Simulation summary

amorphous InGaZnO4 of low density (4.75 g/cm³), O atom (neighbours Zn at 1.90 Å (which has 4 O), Zn at 1.93 Å (4 O), In at 2.08 Å (4 O)), defect-free, quenched sample 3, 1 eV broadening, energy scale calibrated to ZnO's measured peak by r²SCAN with a full core hole (remark: not checked against measurements; a learned potential made the glass) => O K-edge XAS peak cross-section (1st of 3 peaks) 0.97 Mb, O K-edge absorption cross section at the 2nd of 3 peaks 0.43 Mb, σ$_{peak}$ (O K-edge XAS, peak 3 of 3) 0.54 Mb